First-principles data

substitutional Ti on the W site in amorphous Ru₄₆W₂₈N₂₆, site-averaged; RPBE on r²SCAN geometries (remark: not checked against measurements; a learned potential made the glass; only 2 sites gave a value; sites were chosen for an easy hop of the host's atom); binding energy of the solute–V_W pair at neighbouring sites (positive = bound) -0.17 eV; activation barrier for a jump into an adjacent vacant W site 0.69 eV; excess activation energy of vacancy-mediated hopping over W's own (hop barrier difference less vacancy binding) -0.45 eV
Bi on W's site in amorphous W39Si23N38, mean over sites; r2SCAN (remark: not checked against measurements; a learned potential made the glass; some hops differ from the host atom's; only 2 sites gave a value; sites were chosen for an easy hop of the host's atom); binding energy of the solute–V_W pair at neighbouring sites (positive = bound) 1.79 eV; excess activation energy of vacancy-mediated hopping over W's own (hop barrier difference less vacancy binding) -1.65 eV
K on W's site in amorphous W64B20N16, mean over sites; PBEsol on r²SCAN geometries (remark: not checked against measurements; a learned potential made the glass; only 1 site gave a value; sites were chosen for an easy hop of the host's atom); binding energy of the solute–V_W pair at neighbouring sites (positive = bound) 1.35 eV
substitutional Zr on the W site in amorphous Ru₄₆W₂₈N₂₆, site-averaged; r2SCAN (remark: not checked against measurements; a learned potential made the glass; only 2 sites gave a value; sites were chosen for an easy hop of the host's atom); binding energy of the solute–V_W pair at neighbouring sites (positive = bound) -0.10 eV; activation barrier for a jump into an adjacent vacant W site 0.66 eV; excess activation energy of vacancy-mediated hopping over W's own (hop barrier difference less vacancy binding) -0.54 eV
substitutional Hf on the W site in amorphous W₆₄B₂₀N₁₆, site-averaged; PBEsol on r²SCAN geometries (remark: not checked against measurements; a learned potential made the glass; some hops differ from the host atom's; sites were chosen for an easy hop of the host's atom); binding energy of the solute–V_W pair at neighbouring sites (positive = bound) 0.97 eV
substitutional Ru on the W site in amorphous WN, site-averaged; PBEsol on r²SCAN geometries (remark: not checked against measurements; a learned potential made the glass; sites were chosen for an easy hop of the host's atom); binding energy of the solute–V_W pair at neighbouring sites (positive = bound) -0.23 eV; excess activation energy of vacancy-mediated hopping over W's own (hop barrier difference less vacancy binding) -0.19 eV